{"compound": "Rb₂LiScF₆", "space_group": "Fm-3m", "method": "r²SCAN shifted to the HSE06 gap", "refractive index at long wavelengths": 1.48, "electronic permittivity": 2.19, "refractive index at 589 nm": 1.49, "Abbe number": 99, "onset of direct absorption at 1 per μm [eV]": 9.46, "calculated onset above band gap [eV]": 0.07}
{"compound": "LiLaBe2H8", "space_group": "P-3", "method": "DFT (r2SCAN)", "electron mass (in the ab plane) [m_e]": 1.3, "electron mass (along c) [m_e]": 3.3}
{"compound": "RbAg₂Zn₂Br₇", "space_group": "R32", "method": "r²SCAN+rVV10", "hole mass (in the ab plane) [m_e]": 0.97}
{"compound": "CsRb₂AgF₆", "space_group": "P2₁/c", "method": "DFT (r2SCAN)", "magnetic moment [μB/atom]": 0.00}